First-principles data

Within r2SCAN+rVV10, an isolated slab with 6 metal-atom layers built from bulk P42/nmc HfO2 in the (101) orientation (indexed on a 3.6 × 3.6 × 5.2 Å cell, bare, doped with 1 N for O and 1 F for O per 45 Å² cell, dopants in the outermost cation layer) (remark: not checked against measurements; the doped film is only metastable) is found to have a mean number of cations bound to N of 4, an average nearest-neighbor bond length of N of 2.080 Å, a mean net atomic charge of N from Bader analysis of -1.64 e, a mean number of cations bound to F of 2, an average nearest-neighbor bond length of F of 2.350 Å and a mean net atomic charge of F from Bader analysis of -0.81 e.